hydrogenated amorphous silicon carbide (a-SiC:H, 42 at.% H, Si₄₀C₄₄H₆₀ cell), one CO molecule, at rest in the lowest-energy site of one cell, centered 2.43 Å from the nearest atom of the pristine glass, shortest contact C–H 2.40 Å; r²SCAN+rVV10 (remark: the glass is a bond-switching model; for the intact gas, which may also react with the glass); Bader charge of the molecule -0.04 e; bond length in the molecule 1.138 Å; largest displacement of an atom of the glass 0.11 Å; strain energy of the glass 0.01 eV
low-density a-SiO₂, one CH4 molecule, at rest in the lowest-energy site of one cell, centered 3.25 Å from the nearest atom of the pristine glass, shortest contact H–O 2.67 Å; r²SCAN+rVV10 (remark: the glass is a bond-switching model); Bader charge of the molecule 0.01 e; longest bond length in the molecule 1.095 Å; largest displacement of an atom of the glass 0.07 Å; strain energy of the glass 0.00 eV
organosilica glass (SiCOH) with equimolar CH3 and Si (model composition Si₂₂C₂₂O₃₃H₆₆), one HF molecule, at rest in the lowest-energy site of one cell, centered 1.72 Å from the nearest atom of the pristine glass, shortest contact H–O 1.62 Å; r²SCAN+rVV10 (remark: the glass is a bond-switching model); Bader charge of the molecule -0.06 e; bond length in the molecule 0.960 Å; largest displacement of an atom of the glass 0.93 Å; strain energy of the glass 0.10 eV
SiO₂ (amorphous, Si:OH = 6:1, model formula Si₃₆O₇₅H₆), one NH3 molecule, at rest in the lowest-energy site of one cell, centered 2.4 Å from the nearest atom of the pristine glass, shortest contact N–H 1.62 Å; r²SCAN+rVV10 (remark: the glass is a bond-switching model); Bader charge of the molecule 0.08 e; longest bond length in the molecule 1.019 Å; largest displacement of an atom of the glass 1.00 Å; strain energy of the glass 0.22 eV